Computed values

AlN (aluminum nitride), substitutional phosphorus on the nitrogen site (P_N), total magnetic moment 0 μB for q = +2 and 1 μB for q = +1, metastable configuration at q = +2 by HSE06 (remark: a lower electronic state was found; such energies were too low in their lab check) → vertical emission energy for radiative capture of an electron by the defect in charge state +2 1.88 eV, vertical photoionisation energy for hole release from charge state +2 3.72 eV
amorphous In-Zn oxide (In:Zn = 2:1), O atom (bonded to 3 In and 1 Zn; 2.88 Å from the defect) at an O vacancy (charge 0; the missing O was bonded to 3 In; nearest metals In at 1.6 Å, In at 2.0 Å, In at 2.4 Å, Zn at 3.1 Å and In at 3.5 Å) by r²SCAN (remark: such values missed their lab check; a learned potential made the glass) → nuclear quadrupole coupling constant C_Q of ¹⁷O -2.38 MHz, quadrupolar asymmetry parameter η_Q 0.82
O dangling bond (back-bonded to two Al atoms) with added H near the amorphous Al₂O₃/monolayer WSe₂ interface, z = 1.5 Å into amorphous Al₂O₃, with z = 0 at interface 1 by r2SCAN+rVV10 (remark: one site in one model; a lower structure may be missing; not checked against measurements) → binding energy (positive if bound) relative to interstitial H 4.8 Å into the amorphous Al2O3 (Fermi level at the VBM of monolayer WSe2) 1.90 eV, binding energy (positive if bound) relative to interstitial H 4.8 Å into the amorphous Al2O3 (Fermi level at mid-gap of monolayer WSe2) 1.90 eV, binding energy (positive if bound) relative to interstitial H 4.8 Å into the amorphous Al2O3 (Fermi level at the CBM of monolayer WSe2) 1.67 eV
Ti-on-Si substitutional center near the interface of SiO₂ with the polar basal planes of 4H-SiC, interface 2: SiO₂ on C-face 4H-SiC(0001̄), depth in SiC: 1.3 Å, nearest neighbors of site: 4 C by TASK (remark: one site in one model; one charge is only metastable; includes a wider rearrangement of the stack) → +2/+1 CTL referenced to the 4H-SiC VBM -1.15 eV
indium gallium oxide (amorphous, 2 In per 1 Ga), In atom (bonded to 6 O at 2.13 to 2.46 Å), quenched sample no. 7, free of defects by r²SCAN (remark: such values missed their lab check, which had only other elements; a learned potential made the glass) → C_Q(¹¹⁵In) 176 MHz, quadrupolar asymmetry parameter η_Q 0.21
bilayer of ZrSSe (S-Zr-Se from the bottom) on ZrSSe (Se-Zr-S from the bottom) in AcB CaB stacking, stacking listed bottom to top, anions in uppercase by rev-vdW-DF2 (remark: not checked against measurements; sensitive to the choice of valence shells) → interlayer separation measured between the facing planes of atoms 2.989 Å
amorphous InGaZnO_x (In/Ga/Zn molar ratio 5/1/6), O atom (bonded to 2 In and 2 Zn; 3.12 Å from the defect) at an O vacancy holding one H (charge -1; as H on metal; the missing O was bonded to 4 Zn; nearest metals Zn at 1.8 Å, Zn at 1.9 Å, Zn at 2.1 Å, Zn at 2.1 Å and Ga at 3.5 Å) by LAK on r2SCAN geometries (remark: such values missed their lab check; a learned potential made the glass; it may ionize in a larger cell; metals trap two of the electrons, and in HSE06 such forms are almost never as stable as charge +1) → nuclear quadrupole coupling constant C_Q of ¹⁷O -1.64 MHz
Ru(0001), with a quarter layer of O in hcp hollows (2×2), C atom (bonded to 2 H, N and C) of intact adsorbed (3-aminopropyl)triethoxysilane, coverage 0.57 per nm² by r2SCAN+rVV10 → minimum C–H bond length 1.09 Å, maximum bond distance r_max(C–H) 1.10 Å, bonded C–N distance 1.49 Å, length of the C–C bond 1.52 Å, height z (z = 0 at the top heavy atom of the adsorbate-free surface) 2.1 Å
α-cristobalite SiO2(101) with 4.9 single silanols per nm², band of the O-H stretch of OH bonded to Hf (the 2nd highest in wavenumber of 3 such; one mode per cell) at the reacting site before the step Hf-O-H* + Ti(OMe)4 → Hf-O-Ti(OMe)3* + MeOH (earlier: HfCl4 binds at O-H and loses Cl as HCl, then H2O replaces the grafted group's Cl with OH, releasing HCl (three times)), 1.6 nm² cell by r2SCAN+rVV10 (remark: not checked against measurements) → integrated IR absorption intensity per cell, polarised along the surface normal 0.5 km/mol
4H-silicon carbide, substitutional fluorine on the carbon site paired with substitutional gallium on the silicon site (F_C–Ga_Si), 4H, charge state +1, S = 1/2, hexagonal Si and quasi-cubic C sites, approximately C1 symmetry by HSE06 (remark: this charge is never the stable one) → net unpaired spin on all carbon atoms combined 0.20 electrons, net unpaired spin on all fluorine atoms combined 0.12 electrons, net unpaired spin on all gallium atoms combined 0.06 electrons, net unpaired spin on all silicon atoms combined 0.61 electrons
GaP (gallium phosphide), substitutional silicon on the gallium site paired with substitutional tellurium on the phosphorus site (Si_Ga–Te_P), charge 0, atom: Si with 3 P at 2.29 Å and 3 Ga at 2.91 to 2.92 Å, part of the defect by HSE06 ΔSCF on r2SCAN geometries (remark: such values missed their lab check; one k-point can split like atoms by about 0.3 eV; the frozen core may make Si's shifts 10 to 20% too large) → Si 2p core-level shift with respect to Si_Ga in the +1 charge state -1.86 eV
neutral complex [Au(HSO₄)(H₂O)] in water, linear, singlet, ligand bound by 1 sulfuryl O, protonated at sulfuryl O; ligand, in any protonation state: sulfate by ωB97M-V/SMD//B3LYP-D4 with no outer waters → orbital energy of the HOMO -10.059 eV, orbital energy of the possibly diffuse LUMO 0.374 eV, implicit solvation energy -153.6 kJ/mol, μ 16.81 D
NbSi2 [P6222], interstitial O, under 1 bar each of H2O and H2, if no compound forms by RPBE on rescaled r2SCAN geometries (remark: not checked against measurements) → log10 of the oxygen solubility (atoms per host atom) at 100 °C -33.9, log10 of the oxygen solubility (atoms per host atom) at 400 °C -19.8, log10 of the oxygen solubility (atoms per host atom) at 800 °C -13.1
HfO2 [Pca21], F on O's site next to Y on Hf's site, in its lowest form at each charge by HSE06 (remark: not checked against measurements) → relaxation volume in charge state 0 6.6 Å³, dE_f/dε for biaxial strain in the (001) plane, tension positive, q = 0 -116 meV/%, strain coefficient of the formation energy for uniaxial stress along [100], tension positive, charge state q = 0 -37 meV/%
HF-induced splitting of Sn(OH)-OSnOH (SnO model cluster) at its Sn–O bond under aqueous conditions, 3 additional explicit waters, etchant concentration 1 mol/L, via initial coordination of the entering group to the metal by ωB97M-V/SMD//B3LYP-D4 (remark: this method missed its lab check; no saddle was found, so a constrained structure stands in for it; includes the metal's uptake of water; the metal may hold too few waters; forms with a further bridge, which can be much lower, were left out) → TS2 electronic energy (Sn-O bond breaks, vs. free reactants) -133.9 kJ/mol
amorphous InGaZnO_x (In/Ga/Zn molar ratio 3/2/1), O atom (of a hydroxyl; neighbours Ga at 1.93 Å (which has 4 O), In at 2.15 Å (5 O), In at 2.52 Å (6 O); H at 0.996 Å; 1.0 Å from the defect) at an O vacancy holding two H (charge +2; as one H on metal and a hydroxyl; the missing O was bonded to 3 In and 1 Ga; nearest metals In at 2.1 Å, In at 2.2 Å, Ga at 2.4 Å, In at 2.4 Å and Ga at 3.7 Å) by r²SCAN (remark: such values missed their lab check; a learned potential made the glass) → nuclear quadrupole coupling constant C_Q of ¹⁷O -4.44 MHz, quadrupolar asymmetry parameter η_Q 0.44
substitutional Sc impurity at a lattice site 2.5 Å beneath the (110) surface of Cu by RPBE on rescaled rev-vdW-DF2 geometries (remark: the same calculation in rev-vdW-DF2 missed its lab check on pure metals) → Sc_Cu defect formation energy with chemical potentials from solid Sc and solid Cu -0.41 eV, E_segr from a like site at 3.7 Å depth to this site (negative if exothermic) -0.28 eV
COOH(ads) on Rh(111) precovered with cyclopentadienyl (Cp) groups at 1.9 per nm², 1.57 nm² of surface per periodic cell by RPBE//rev-vdW-DF2 (remark: the same calculation in rev-vdW-DF2 missed its lab check on clean surfaces) → formation energy referenced to gas-phase H₂O, CH₄ and H₂ 2.19 eV
amorphous InGaZnO4 with 6.9 OH per nm², band of the bend of OH bonded to Ga and Ti (the higher in wavenumber of 2 such; one mode per cell) at the reacting site after the step O-H* + TiCl4 → O-TiCl3* + HCl, 1.2 nm² cell by rev-vdW-DF2 (remark: such values missed their lab check in r2SCAN+rVV10; one small patch, and a learned potential made the glass; the product may have lower forms) → harmonic vibrational wavenumber ν̃ 868 cm-1
the reaction Mo((CH3)3CN)2(N(CH3)2)2* → Mo((CH3)3CN)2(CH3NCH2)(N(CH3)2)* + H* on Mo(110) precovered with 4.6 CN per nm², 1.75 nm² cell by rev-vdW-DF2 (remark: this method puts whole depositions too far uphill; the surface itself rearranges; the layer rearranges into a higher form than its reference, and a lower one may exist) → reaction energy with each species adsorbed separately -0.48 eV
gas-phase e⁻ + SbCl₃(C5H5N) → SbCl₂(C5H5N) + Cl⁺ + 2 e⁻, py: pyridine by r2SCAN-D4//ωB97X-D3(BJ) (remark: not checked against measurements) → thermochemical threshold at 0 K 16.51 eV
cubic scandium oxide [Ia3̄], substitutional rhodium on the scandium site (Rh_Sc), lattice site of multiplicity 8 and Wyckoff letter a, bonded to 6 O, bond lengths averaging 2.12 Å by HSE06 (remark: less sure for a partly filled d or f shell; the host's gap may be too narrow) → (+2/+1) double donor level above the valence band 0.73 eV, (+2/+1) double donor level below the conduction band 4.98 eV, (+1/0) donor level above the valence band 1.66 eV, (+1/0) donor level below the conduction band 4.05 eV, (0/-1) acceptor level above the valence band 4.05 eV, (0/-1) acceptor level below the conduction band 1.66 eV
indium zinc oxide (amorphous, 1 In per 5 Zn), O atom (bonded to 2 In and 2 Zn; 3.40 Å from the defect) at an O vacancy with one H 3.5 Å away (charge -1; as H on metal; the missing O was bonded to 1 In and 3 Zn; the metals nearest to the vacant site are In at 1.6 Å, Zn at 1.9 Å, Zn at 2.6 Å, Zn at 2.6 Å and Zn at 3.0 Å) by r²SCAN (remark: such values missed their lab check; a learned potential made the glass; metals trap two of the electrons, and in HSE06 such forms are almost never as stable as charge +1; includes a lasting rearrangement of the glass) → nuclear quadrupole coupling constant C_Q of ¹⁷O 1.40 MHz, quadrupolar asymmetry parameter η_Q 0.85
pristine TiN (100) facet, surface Ti atom (bonded to 5 N, and to Cl of the adsorbate; level with the adsorbate-free surface's top heavy atom; one of 3 alike) beside intact adsorbed MoOCl4, 0.86 nm⁻² coverage by PBEsol ΔSCF on r2SCAN+rVV10 geometries (remark: its lab check passed, but had no case like this; partly dissociated, with a bond stretched by over 18%; may be in another magnetic state; its calibration, in a metal, may not carry over; may include a change of magnetic state) → Ti 2p3/2 binding energy (referenced to the Fermi level, calibrated to one measured line) 454.79 eV
NbOI₂-type TaOBrI monolayer, Br/I bridge-ordered, metals dimerized across Br, with no polar displacement, on its own relaxed lattice by r²SCAN (remark: not checked against measurements; it has no polar well) → ΔE relative to the polar phase 0.0 meV per 8-atom cell
polar orthorhombic ZrO₂ (space group Pca2_1) with 6.25% of the cations replaced by Y and 3.12% by W, stress-free, one Zr₂₉Y₂WO₆₄ SQS, monodomain, 1 = long axis, 3 = polarization direction with fluorite as the nonpolar reference by HSE06 (remark: not checked against measurements) → elastic stiffness constant C11 311 GPa, elastic stiffness constant C22 382 GPa, elastic stiffness constant C33 380 GPa, elastic stiffness constant C23 122 GPa, elastic stiffness constant C13 87 GPa, elastic stiffness constant C12 115 GPa
β-Si₃N₄(0001) termination carrying 6.0 NH₂ + 6.0 NH per nm², Zr atom (in C9H24N3Zr; bonded to 3 N, and to 2 N of the surface) of the adsorbed product of the step N-H* + Zr(NEtMe)4 → N-Zr(NEtMe)3* + HNEtMe, 0.67 nm⁻² coverage by HSE06 ΔSCF on r2SCAN+rVV10 geometries (remark: not checked against measurements; the product may have lower forms; less sure for a transition metal in a compound) → core-level Zr 3d5/2 binding-energy shift (relative to Zr bonded to 4 N in gaseous Zr(NEtMe)4) -0.86 eV
W substituting for Al at the coincidence interface of RuAl(110) with Ti-terminated TiN(111), most stable site, one solute atom per 1.64 nm², matched at 13:21 surface cells, rotated by 11.3°, TiN strained by 1.7% and -1.2% by r²SCAN (remark: an idealized interface, with no sites tried inside the TiN) → distance between the tungsten solute and its closest ruthenium neighbor 2.56 Å, distance between the tungsten solute and its closest aluminum neighbor 2.93 Å, atoms-in-molecules (AIM) charge of the W solute atom 0.84 e, W solute Voronoi volume 13.8 Å³
SiH₂Cl adsorbate on CoSi₂(111) (Si termination) precovered with diisopropylacetamidinate at 1.3 nm⁻², 1.49 nm² cell, iPr-amd: N,N'-diisopropylacetamidinate by r2SCAN+rVV10//rev-vdW-DF2 (remark: the same calculation in rev-vdW-DF2 missed its lab check on clean surfaces; the clean surface's cell may differ in width) → change in adsorption energy relative to the clean surface (positive = weaker binding) -0.13 eV
hydroxylated MgO(111) surface with 13.1 bridging OH groups per nm², Cl atom (no bond to the surface; accepting 3 H bonds from O; one of 2 alike) of reacted SiH2Cl2 (split into SiH2 (on O) and 2 × Cl (with no bond to the surface)), 1.09 nm⁻² coverage by r2SCAN ΔSCF on r2SCAN+rVV10 geometries (remark: not checked against measurements; other products may be lower) → Cl 2p3/2 binding energy shift relative to Cl bonded to Si in gas-phase SiH₂Cl₂ -6.32 eV, initial-state contribution to the Cl 2p3/2 core-level shift relative to Cl bonded to Si in gas-phase SiH₂Cl₂ -5.05 eV, final-state contribution to the Cl 2p3/2 core-level shift relative to Cl bonded to Si in gas-phase SiH₂Cl₂ -1.27 eV
gallium zinc oxide (amorphous, 5 Ga per 1 Zn), O atom (bonded to 2 Ga and 1 Zn; 3.91 Å from the defect) at an O vacancy holding two H (charge 0; as two H on metals; the missing O was bonded to 3 Ga; nearest metals Ga at 1.7 Å, Ga at 1.9 Å, Ga at 2.3 Å, Ga at 3.3 Å and Ga at 3.4 Å) by r²SCAN (remark: not checked against measurements; a learned potential made the glass; with the core hole its sign may differ) → initial-state chemical shift of the O 1s binding energy from its mean in the defect-free film -0.04 eV, ΔE_B(O 1s, initial state) with respect to the same site in the defect-free cell 0.02 eV
interstitial-type H defect near the boundary of non-crystalline La₂O₃ on non-crystalline SiO₂, within amorphous SiO₂, 2.4 Å off interface 1, attached to 1 O in charge state q = +1, to 1 Si in charge state q = -1 by TASK (remark: one site in one model; a metastable level in HSE06; includes a wider rearrangement of the stack; not converged with the cell's size; the same calculation in HSE06 missed its lab check) → trap energy E_T − E_V for the 0/-1 transition, with respect to the a-La₂O₃ valence band 1.51 eV